Calculated properties

At the r²SCAN level, MoZn (I4/mmm) (-1% biaxial strain parallel to (100)) shows a lattice constant c of 11.81 Å, a density of 9.142 g/cm³, a mean distance to the nearest neighbour of 2.628 Å, a shortest distance from Zn to its first shell of neighbours of 2.623 Å, a longest distance from Zn to its first shell of neighbours of 3.153 Å and a strain normal to the (100) plane of 0.754 %.